| Compound | Symmetry | Method | Calculated least direct gap [eV] |
|---|---|---|---|
| double perovskite LiBa2ReO6 | Fm-3m | hybrid DFT (HSE06) | 3.30 |